DFT results

| formula | space group | method | DMC correction to the cohesive energy [eV/atom] | DMC lowering of the cohesive energy [eV/atom] |
|---|---|---|---|---|
| YHSe | P-6m2 | diffusion Monte Carlo on cohesion (with LDA's fixed nodes, against r2SCAN+rVV10) | -0.03 | 0.03 |